We ran r2SCAN on NiPtIn2Sn2 [P-4m2, #115] and found that its average C_abs/V of a small sphere in water (λ = 700–1350 nm) is 7.2 μm² per μm³ and its average C_abs/V of a small sphere in water (λ = 400–700 nm) is 12.4 μm² per μm³.
We ran HSE06 on ZnSnN2 [Pmc21] and found that its theoretical energy band gap is 1.32 eV.
We ran r2SCAN on ordered BaIn1.5Ga0.5 [Cm, #8] and found that its atomic volume is 31.0 Å³ per atom.
When Li3PrSb2 [P-3m1, #164] is calculated with r2SCAN, the atomic volume is 22.7 Å³ per atom.
We ran linear response in PBEsol on La3Ge [Cmcm] and found that its λ is 1.14.
We ran r2SCAN+rVV10 on RhAsSe [P213, #198] and found that its net magnetization is 0.00 μB per atom.
We ran PBEsol on Ba4Pd3Si5 [R3] and found that its min. plasma freq. over all directions is 1.88 eV, its largest principal plasma frequency is 1.89 eV, its rms Fermi velocity is 2.78 10⁵ m/s, its ρ0λ is 40.8 10⁻¹⁶ Ω m², its resistivity times electron mean free path along the axis where the product is smallest is 38.6 10⁻¹⁶ Ω m² and its worst-axis ρλ product is 42.0 10⁻¹⁶ Ω m².
When K2PdBr3F [Amm2, #38] is calculated with HSE06, the theoretical energy band gap is 2.40 eV.